ordered W0.75Mo0.25O3 (space group Pmm2, orthorhombic) (uniaxially strained by +1.2% along [010]) was studied in PBEsol, where its theoretical minimum direct energy gap equals 0.172 eV.
MgY2NiAg (space group Cmmm) (+4.5% biaxial strain in the (100) plane) was studied in PBEsol, where its V/N equals 22.6 Å³/atom.
AlBNAs (space group P-6m2, hexagonal) was studied in vdW-DF-cx, where its reciprocal of the direction-averaged inverse hole effective mass equals 0.188 m0.
InGa2Al3N6 (space group Cm, monoclinic) was studied in PW91 (remark: doubtful), where its reciprocal of the direction-averaged inverse hole effective mass equals 0.698 m0.